DFT results

With PBEsol on r²SCAN+rVV10 geometries, we obtain for oxygen-deficient Al-doped rutile TiO2 (2 Ti-site Al and 1 O vacancy in 16 f.u.) ((110) film held at 50% of the full epitaxial strain for a MoO2 substrate, most favorable configuration found, Cm (No. 8), ideal rutile coordinate system with a ≤ b) (remark: this method missed its lab check; the rutile cell can't hold a distortion that may lower it; for one orientation of the dopants) a clamped-ion permittivity ε∞,a of 6.03, a high-frequency dielectric constant along b of 6.03 and an optical dielectric constant along the c axis of 7.58.
With ωB97X-D3(BJ), we obtain for gaseous AlOBr⁺ (doublet, cation of: bromooxoaluminium) a harmonic frequency ω_1 (of 4 modes, lowest first) of 144 cm⁻¹, a harmonic frequency ω_2 (of 4 modes, lowest first) of 153 cm⁻¹, a harmonic frequency ω_3 (of 4 modes, lowest first) of 426 cm⁻¹ and a harmonic frequency ω_4 (of 4 modes, lowest first) of 935 cm⁻¹.
With LC-ωPBE-D3(BJ)/SMD//B3LYP-D4, we obtain for the aqueous-phase reaction of F⁻ with GeH(SiH3)(OH)-H (SiGe cluster model) that breaks the Ge-H bond (explicit solvation by 3 further H2O, 1 mol dm⁻³ etchant, by an associative mechanism) (remark: this method missed its lab check; the change with temperature is unreliable; rough, as its top isn't a saddle; ωB97M-V's barriers for Ge and SiGe are far above those from measured etch rates) a log10(k_Eyring/s⁻¹) per bond at 80 °C with 1 mol/L etchant of -12.3.
With LAK + Landauer transport, we obtain for Cl substituting for Ni at the Σ7 (321)[-111] symmetric tilt grain boundary in CsCl-type NiAl (1.09 solute atoms per nm²) (remark: the same calculation in r2SCAN missed its lab check on pure metals' clean boundaries; may not be converged) a solute-induced increase in specific grain boundary resistance of 0.017 fΩ m², a specific resistance (resistance × area) of 0.808 fΩ m², a mean electron reflection probability of 45.7 % and a specific Landauer conductance (per unit area) of 0.5659 ×10¹⁵ S/m².
With transition-state theory on r²SCAN+rVV10, we obtain for the reaction CH2* → CH* + H* (decomposition of an adsorbed fragment; the group's H moves to a surface Si atom that is bonded to its site) bridging neighbouring atoms of two dimers in one row (Si and Si) on Si(001)-(2×1) with no spectator adsorbates around the reaction site (lateral cell area of 2.36 nm²) (remark: this method missed its lab check on barriers; a state with two lone dangling bonds may have a lower, spin-polarized form) a log10 of the rate constant in s⁻¹ at 400 °C of -1.2, a log10 of the rate constant in s⁻¹ at 600 °C of 2.1, a log10 of the rate constant in s⁻¹ at 800 °C of 4.2 and a log10 of the rate constant in s⁻¹ at 1000 °C of 5.7.
Calculations on CCHO/Mo(111) with rev-vdW-DF2 (remark: this method missed its lab check) yield an E_form (ref. CH4(g), H2O(g), H2(g)) of 1.00 eV.
Calculations on V_O near the orthorhombic Hf0.5Zr0.5O2(100)/amorphous SiO2 interface (3.0 Å from interface 1 in a-SiO2, coordinated by 2 Si) with HISS (remark: one site in one model; the same calculation in HSE06 missed its lab check) yield an ε(+2/0) above the valence band of orthorhombic-phase Hf0.5Zr0.5O2 of 3.00 eV.
With r²SCAN+rVV10, we obtain for Cr adatom on a free-standing 1H-MoS2 monolayer containing a single top-layer S vacancy (initial adsorption site, atom arriving from below) a Bader charge of Cr of 0.95 e, a Hirshfeld atomic spin moment, Cr of 4.27 Bohr magnetons, a net spin moment of 4 Bohr magnetons, a minimum Cr–S distance of 2.37 Å and a minimum Cr–Mo distance of 2.90 Å.
With DFT (PBEsol), we obtain for the D513 Ni2Al3(11-20) / 7.4 F atoms per nm² / D513 Ni2Al3(11-20) junction (listed from the bottom up, close-packed rows parallel) (remark: the same calculation in r2SCAN missed its lab check; an idealized interface; a lower structure may exist) a lowest work of separation over all cuts of 2.04 J/m².
With LAK on r²SCAN geometries, we obtain for an In atom (neighbours O at 2.05, 2.07, 2.07 and 2.10 Å; nearest metal Ga at 2.98 Å; 2.12 Å from the defect) at an O vacancy (charge +2; the missing O was bonded to 4 In; nearest metals In at 2.1 Å, In at 2.2 Å, In at 2.6 Å, In at 2.9 Å and In at 3.5 Å) in amorphous In-Ga-Zn oxide (In:Ga:Zn = 2:1:1) (remark: such values missed their lab check, which had only other elements; a learned potential made the glass) a ¹¹⁵In nuclear quadrupole coupling constant (C_Q) of 248 MHz and a quadrupole asymmetry parameter η of 0.37.
With hybrid DFT (HSE06), we obtain for a vacancy of O in HfO2 (Pca21) (charge +1, spin 1/2, on the O site with 3 Hf at a mean 2.10 Å, about C1 symmetry, nucleus: O with 4 Hf at 2.09 to 2.34 Å, 4.49 Å from the atom with the most spin) (remark: the electron may be partly the host's own) a ¹⁷O A-tensor eigenvalue of smallest magnitude of -9.22 MHz, an intermediate-magnitude principal value of the ¹⁷O hyperfine tensor of -9.34 MHz, an oxygen-17 hyperfine interaction tensor eigenvalue farthest from zero of -21.5 MHz and an A_iso^core(¹⁷O) of 2.72 MHz.
With DD-r²SCAN + one-dimensional multiphonon theory with HSE06 coupling, we obtain for a carbon substitutional on oxygen in β-Ga2O3 (oxygen site having 3 gallium neighbours, mean distance 1.91 Å, excess of spin-up over spin-down worth 0 μB at charge +2 and 1 μB at charge +1, charge +1 relaxed to a metastable form) (remark: one charge is never the lowest (negative U); such values missed their lab check badly, and real capture can be far faster) a direct MPE electron capture cross section at 300 K (initial charge +2) of 3.2e-15 cm².
Calculations on an isolated He⁰–B⁰ atom pair (head-on approach along the lowest potential curve found, at the stated c.m. energy) with scalar-relativistic r²SCAN (remark: not checked against measurements) yield a r_min at 1 eV of 1.506 Å, a r_min at 3 eV of 1.073 Å, a r_min at 10 eV of 0.757 Å, a r_min at 30 eV of 0.558 Å, a r_min at 100 eV of 0.3638 Å and a r_min at 300 eV of 0.207 Å.
With r²SCAN with half a core hole, we obtain for an O atom (neighbours Ga at 1.89 Å (which has 4 O), Ga at 1.91 Å (5 O), Zn at 2.14 Å (4 O), In at 2.29 Å (6 O)) in a-InGaZnO (In:Ga:Zn = 1:2:1) (pristine, quenched model 3, 1 eV broadening, energies calibrated against the measured ZnO peak) (remark: such values missed their lab check; a learned potential made the glass) an onset energy of the oxygen K-edge NEXAFS spectrum at the 0.25 Mb level of 532.82 eV, a spectral centroid Ec of the oxygen K-edge absorption in the range 528 to 548 eV of 539.04 eV, an O K-edge XANES peak energy (peak 1 of 4) of 535.0 eV, a photon energy of O K-edge absorption peak 2 of 4 of 538.7 eV, an O K-edge XANES peak position (peak 3 of 4) of 540.5 eV and an E_peak (O K-edge XAS, peak 4 of 4) of 543.7 eV.
Calculations on perovskite SrTiO3 with 1 Ba for Sr in 4 formula units ((111) film at 0% biaxial strain, space group Pm) with DD-PBE0 on r²SCAN+rVV10 geometries (remark: not checked against measurements; for one orientation of the dopants) yield a calculated band gap of 3.45 eV.
Calculations on polar orthorhombic (Pca21) ZrO2 with Sc on 6.25% of the cation sites and compensating vacancies on 1.56% of the O sites (single-domain (001) epitaxial film at -2% in-plane biaxial strain, single Zr30Sc2O63 SQS, 1 ∥ long axis, 3 ∥ polarization defined relative to the fluorite phase) with DFT (LDA) (remark: not checked against measurements) yield a piezoelectric modulus e31 of -0.13 C/m², a piezoelectric modulus e32 of -1.80 C/m², a piezoelectric modulus e15 of 0.06 C/m² and a piezoelectric modulus e24 of 0.96 C/m².